Computed values

| Compound | Symmetry | System | Functional | Remark | Result |
|---|---|---|---|---|---|
| In5Al3Sb8 | Amm2 | P substituting for Sb (site 4 of 6), 1 in 16 | rev-vdW-DF2 | - | calculated gap between filled and empty levels 0.115 eV |
| SnAl2O4 | Ama2 | neutral Sn vacancy, 42-atom cell | DD-PBE0 | - | calculated gap between filled and empty levels 2.994 eV |
| 3R-gallium(II) selenide | - | substitutional Ru on the Se site (site 2 of 2), 1 in every 14 substituted | HSE06 | - | calculated gap between filled and empty levels 0.788 eV; net spin moment of the cell 2 μB; largest spin moment on one atom 1.762 μB |
| Li2CuAsS4 | I-42m | Ni substituting for Li, 1 in 8 | PBEsol | doubtful | calculated gap between filled and empty levels 0.000 eV |
| Sr2ScRuO6 | R-3 | neutral Sc-on-Sr antisite, 30-atom cell | HSEsol | not the ground state | calculated gap between filled and empty levels 0.000 eV; net spin moment of the cell 8 μB; largest spin moment on one atom 1.708 μB |
| LiLuPdGe | F-43m | neutral Pd-site vacancy, 32-atom supercell | DD-r2SCANH | - | calculated gap between filled and empty levels 0.196 eV |
| LiTaCoAl | F-43m | neutral antisite Ta on the Li sublattice, 32-atom supercell | PBEsol | doubtful: the moment doesn't fit the electron count, so bands are partly filled on this k-mesh | calculated gap between filled and empty levels 0.000 eV |
| SnGe3Si6 | Cm | neutral Si-site vacancy (site 4 of 6), 30-atom supercell | HSE06 | doubtful: the moment doesn't fit the electron count, so bands are partly filled on this k-mesh | calculated gap between filled and empty levels 0.000 eV; net spin moment of the cell 1 μB; largest spin moment on one atom 0.121 μB |